Computed values

Formula	Space group	System	Functional	Result
cubic InMnAu<sub>2</sub>	Fm-3m, #225	using the MgMnAu<sub>2</sub> cell parameters	r2SCAN+SOC	density of states within about 0.2 eV of the Fermi energy 0.330 states/eV per atom; maximum site-projected spin moment 4.039 Bohr magnetons; highest atom-resolved orbital moment m<sub>L</sub> in absolute value 0.015 Bohr magnetons
monoclinic Ca<sub>2</sub>N<sub>2</sub>Br	C2/c, #15	using the Ca<sub>2</sub>N<sub>2</sub>I cell parameters	mBEEF	density of states within about 0.2 eV of the Fermi energy 0.350 states/eV per atom